Calculated properties

formula, system, method, remark, "surface excess stress per side of the slab, parallel to the 5.22 Å cell axis (negative if compressive) [N/m]", "surface excess stress per side of the slab, at right angles to the 5.22 Å cell axis (negative if compressive) [N/m]", "abs. excess shear stress (per face, along the 5.22 Å cell axis) [N/m]"
"freestanding HfO2 membrane with (011) faces and 8 cation layers, derived from the polar oIII polymorph (Pca2_1)", "polar axis ∥ c, 3 O removed and 3 NH put in instead at each surface of a 37 Å² cell", r²SCAN+rVV10, not checked against measurements; includes the effect of the field from its faces' net charge, 0.73, 6.52, 0.48